Computed values

Calculations on a single Au adatom at a B step (with a triangular microfacet) of Os(0001) with transition-state theory on RPBE with r2SCAN+rVV10's prefactor (remark: the same calculation in r2SCAN+rVV10 missed its lab check on barriers; only a scale, as the barrier is under 3 kT) yield a terrace hopping rate per path at 250 °C of 8.4e+10 s⁻¹ and a terrace hopping rate per path at 400 °C of 1.5e+11 s⁻¹.

With transition-state theory on PBEsol, we obtain for a single Ni adatom at a square-microfacet (A-type) step on the Pd(111) surface (remark: the same calculation in r2SCAN+rVV10 missed its lab check on barriers) a terrace hopping rate per path at 25 °C of 1.2e+10 s⁻¹, a terrace hopping rate per path at 100 °C of 3.6e+10 s⁻¹ and a terrace hopping rate per path at 250 °C of 1.2e+11 s⁻¹.